| compound | symmetry | theory | plasma frequency [eV] | rms Fermi velocity [×10⁵ m/s] | resistivity times mean free path [×10⁻¹⁶ Ω m²] | lowest plasma frequency [eV] | highest plasma frequency [eV] | resistivity times mean free path along best axis [×10⁻¹⁶ Ω m²] |
|---|---|---|---|---|---|---|---|---|
| NaZn₅ | P6/mmm, hexagonal | DFT (r2SCAN) | 6.43 | 10.6 | 13.3 | 6.06 | 7.12 | 11.6 |
| La₃Ir₂Ge₇ | Cmmm, orthorhombic | DFT (r2SCAN) | 3.48 | 4.50 | 19.8 | 2.25 | 4.00 | 15.1 |
| Sr₂CaIr | Pnma, orthorhombic | DFT (r2SCAN) | 2.16 | 3.63 | 40.1 | 2.08 | 2.30 | 37.1 |
| La₂Au₃ZnSn₄ | P4̄m2, tetragonal | DFT (r2SCAN) | 3.74 | 6.93 | 27.2 | 1.87 | 4.39 | 20.5 |